Simulation summary

compound & case & theory & remark & core-level In 3d binding-energy shift (relative to its element's mean in the defect-free film) [eV] \\
\hline
a-InGaZnO4 & In atom (with a share of the trapped electrons; neighbours O at 2.18, 2.32 and 2.46 Å; nearest metal Zn at 3.08 Å; 2.35 Å from the defect) at an O vacancy holding two H (charge 0; as one H on metal and a hydroxyl; the missing O was bonded to 3 In; nearest metals In at 2.0 Å, In at 2.1 Å, In at 2.3 Å, Zn at 3.0 Å and Zn at 3.2 Å) & LAK ΔSCF on r²SCAN geometries & not checked against measurements; a learned potential made the glass; it may ionize in a larger cell; includes a lasting rearrangement of the glass & -0.85 \\